DFT results

We ran r2SCAN, against HSE06's band edges on a H_{i} center in orthorhombic calcium stannate and found that its formation energy of interstitial H⁺ with the Fermi level at the valence band maximum (H2 gas reference) is -1.96 eV.